[r2SCAN+rVV10] FePtCu2 (I-4m2), point defect Pt_{Cu}^{×} (site 1 of 2), vs. pure elements, 32 atoms/cell (remark: doubtful: it includes the strain energy of another functional's geometry): formation energy = -0.27 eV
[DFT (LDA)] RbBrF6 (11-20) (R-3m), 7.8-Å-thick slab: electron affinity = 4.44 eV
[hybrid DFT (HSE06)] Ba4Mg3Cd (Im-3m): calculated energy gap = 0.00 eV
[DFT (PBEsol)] SnAsTe3, Al substituting for As in a sheet, 1 in 7: substitution energy = -1.03 eV
[HSEsol] Ba3Ga2Ge2 (Immm): DOS within ~0.2 eV of EF = 0.283 states/eV per atom
[DFT (r2SCAN)] Zn4B6O13 (I-43m), Cd substituting for Zn, 1 in 8: lattice parameter along the a axis = 7.503 Å, average nearest-neighbor distance at the 4-coordinate dopant site = 2.143 Å, relative change in volume per atom = 1.642 %
[DFT (r2SCAN)] RuRhTe4 (010) (P2_1/c), 12.8-Å-thick slab: surface energy γ = 0.62 J/m2
[DFT (PBEsol)] Yb2Pd2In (P4/mbm), point defect Yb_{In}^{×}, supercell size: 40 atoms (remark: doubtful: the average over energy may be far from the value at the Fermi level itself, and can even change the other way): DOS within ~0.4 eV of EF = 5.421 states/eV per atom